{"compound": "monoclinic SrP2S6", "space_group": "C2/c", "method": "r²SCAN+rVV10", "field gradient Vzz (Sr) [×10²¹ V/m²]": 3.40, "field gradient's asymmetry (Sr)": 0.45, "quadrupole coupling size (Sr) [MHz]": 25.1, "highest NQR line (Sr) [MHz]": 4.11, "field gradient Vzz (P) [×10²¹ V/m²]": -4.04, "field gradient's asymmetry (P)": 0.68}
{"compound": "Rb2YbBr4", "space_group": "I4/mmm", "method": "r²SCAN+rVV10", "field gradient Vzz (Rb) [×10²¹ V/m²]": -1.83, "field gradient's asymmetry (Rb)": 0.00, "quadrupole coupling size (Rb) [MHz]": 5.92, "highest NQR line (Rb) [MHz]": 2.96}
{"compound": "tetragonal BaAgInSn2 intermetallic", "space_group": "I4mm", "method": "DFT (r2SCAN)", "field gradient Vzz (In) [×10²¹ V/m²]": -7.59, "field gradient's asymmetry (In)": 0.00, "quadrupole coupling size (In) [MHz]": 142, "highest NQR line (In) [MHz]": 23.6, "field gradient Vzz (Sn) [×10²¹ V/m²]": -15.7, "field gradient's asymmetry (Sn)": 0.24}
{"compound": "Sc4CuIn3", "space_group": "P4/mmm", "method": "DFT (r2SCAN)", "field gradient Vzz (Cu) [×10²¹ V/m²]": 2.67, "field gradient's asymmetry (Cu)": 0.00, "quadrupole coupling size (Cu) [MHz]": 14.2, "highest NQR line (Cu) [MHz]": 7.10}
{"compound": "GdCd2", "space_group": "P6/mmm", "method": "DFT (r2SCAN)", "field gradient Vzz (Gd) [×10²¹ V/m²]": -6.25, "field gradient's asymmetry (Gd)": 0.00, "quadrupole coupling size (Gd) [MHz]": 192, "highest NQR line (Gd) [MHz]": 95.9, "field gradient Vzz (Cd) [×10²¹ V/m²]": 13.0, "field gradient's asymmetry (Cd)": 0.00}
{"compound": "triclinic Au5Sn intermetallic", "space_group": "P-1", "method": "DFT (r2SCAN)", "field gradient Vzz (Sn) [×10²¹ V/m²]": 3.41, "field gradient's asymmetry (Sn)": 0.91}
{"compound": "orthorhombic Sc2NiP (scandium nickel phosphide)", "space_group": "Amm2", "method": "DFT (r2SCAN)", "field gradient Vzz (Ni) [×10²¹ V/m²]": 2.60, "field gradient's asymmetry (Ni)": 0.42, "quadrupole coupling size (Ni) [MHz]": 10.2, "highest NQR line (Ni) [MHz]": 5.24, "field gradient Vzz (P) [×10²¹ V/m²]": -1.71, "field gradient's asymmetry (P)": 0.02}
{"compound": "tetragonal FeZrBC", "space_group": "P4/nmm", "method": "DFT (r2SCAN)", "field gradient Vzz (B) [×10²¹ V/m²]": -1.31, "field gradient's asymmetry (B)": 0.00, "quadrupole coupling size (B) [MHz]": 1.28, "highest NQR line (B) [MHz]": 0.641, "field gradient Vzz (C) [×10²¹ V/m²]": -1.72, "field gradient's asymmetry (C)": 0.00}